Simulation summary

formula; symmetry; system; functional; remark; WF [eV]
FeCoSi; P6̄2m; (101̄0) face, thickness t = 5.1 Å; DFT-HSE06; doubtful; 4.33